Computed values

Within MACE-MPA-0 (machine-learned potential), InGaAs2O8 (P-1) is found to have an incompressibility of 172 GPa.

ordered CdS0.4Te0.6 (Imm2, no. 44) was studied in PET-OMat-S+D3(BJ) (machine-learned potential), where its frequency of the lowest Γ-point optical mode (negative values denote imaginary frequencies) equals 24.63 cm^-1, its κl,avg (300 K) equals 2.476 W/mK and its κl,avg (300 K, no isotope scattering) equals 2.504 W/mK.

Mn3Ru intermetallic (Pm-3m, no. 221) was studied in PBEsol (remark: doubtful), where its incompressibility equals 314 GPa.

Within HSE12s, BaSrAlGe (barium strontium aluminum germanide) (Amm2, no. 38) is found to have a DOS within ~0.2 eV of EF of 0.423 states/eV per atom and an average electron speed at the Fermi level of 3.430 10⁵ m/s.